{"formula": "LaMoO4", "sg": "C2/c", "xc": "HSE06", "phonon mean free path at 50% cumulative lattice thermal conductivity at 300 K (BTE, HSE06) [nm]": 8.3, "τ_4ph⁻¹/τ_tot⁻¹ for heat-carrying phonons at T = 300 K (HSE06, Boltzmann equation) [%]": 12.5}
{"formula": "Ca1 Cu6 La2", "sg": "P6/mmm", "xc": "r²SCAN with the coupling to phonons", "linear specific heat coefficient γ_el (r2SCAN, incl. any SOC correction) [mJ/(mol K²)]": 18.42}
{"formula": "In2 Te6 Zn3", "sg": "C2", "case": "temperature: 300", "xc": "r2SCAN", "r2SCAN BTE lattice thermal conductivity along c at 300 K [W/(m K)]": 3.96}
{"formula": "H3 Nb4 S6 Se2", "sg": "P6_3/mmc", "xc": "r²SCAN+rVV10", "a-axis plasma frequency [eV]": 0.89, "b-axis plasma frequency [eV]": 0.89, "plasma energy along the c direction [eV]": 0.93, "highest Drude plasma frequency along any direction [eV]": 0.93}
{"formula": "Cu3SbS3", "sg": "P212121", "xc": "r2SCAN", "ε_inf": 9.71}
{"formula": "ordered Sc0.5Al0.5N", "sg": "Pna2_1", "xc": "Boltzmann equation in r²SCAN", "relative coherence contribution to the lattice thermal conductivity at 300 K (BTE, r2SCAN) [%]": 1.00, "ratio of κ_L in the most conductive direction to that in the least conductive at 300 K (Boltzmann transport, r²SCAN)": 1.19, "smallest eigenvalue of the κ_L tensor at 300 K (r2SCAN-BTE) [W/(m K)]": 36.26, "mean phonon Γ/ω (r2SCAN, 300 K) [%]": 0.5, "direction-averaged lattice contribution to the thermal conductivity at 300 K from Boltzmann transport theory at the r2SCAN level [W/(m K)]": 38.97}
{"formula": "B6 Sc2 Ta1", "sg": "P6/mmm", "xc": "r2SCAN", "V/N [Å³/atom]": 9.6}
{"formula": "Cd1 Cu4 S8 Sn2 Zn1", "sg": "P-42m", "xc": "HSE06 with independent particles, at long wavelengths", "static-limit birefringence Δn(0) at the HSE06 independent-particle level": 0.110, "long-wavelength refractive index (HSE06-IPA)": 2.58}